When bilayer HfS₂ in antiparallel alignment as it slides from the AbC AcB to the AbC BaC configuration (vertical pressure Pz = 4 GPa, site labels in bottom-up order, uppercase anions) is calculated with optB86b-vdW (remark: not checked against measurements), the maximum interlayer shear stress is 701 MPa.
When a bilayer of PtSSe (S-Pt-Se from the bottom) on PtS2 sliding from AbC AcB to AbC BaC stacking (sites lettered from the bottom, anions in capitals, strained to a common lattice) is calculated with LDA (remark: not checked against measurements), the max. interlayer shear stress τ_max leaving AbC AcB stacking order is 756 MPa.
When a bilayer of SnSSe (Se-Sn-S from the bottom) on SnSSe (S-Sn-Se from the bottom) sliding from AbC AbC to AbC BcA stacking (stacking sequence read from the bottom up, capital letters denote anions) is calculated with r²SCAN+rVV10 (remark: not checked against measurements), the peak interlayer shear stress out of AbC AbC stacking is 355 MPa.
We ran r²SCAN+rVV10 on a bilayer of H-WSTe (Te-W-S from the bottom) on H-WSTe (S-W-Te from the bottom) sliding from AbA BaB to AbA CbC stacking (stacking sequence read from the bottom up, capital letters denote anions) (remark: not checked against measurements) and found that its maximum lateral restoring force per unit area for interlayer sliding out of AbA BaB stacking is 785 MPa.